diniobium nitride (P-31m), antimony diffusing by the vacancy mechanism, at a Nb lattice site with a paired Nb vacancy, rich limits bounded by the pure elements or by spontaneously forming vacancies, no competing compounds included | DFT (r2SCAN) (remark: this method missed its lab check; diffusion in real samples may be far faster) | diffusion activation energy at the equilibrium vacancy concentration under Nb-rich conditions: 5.54 eV | diffusion activation energy at the equilibrium vacancy concentration under N-rich conditions: 3.97 eV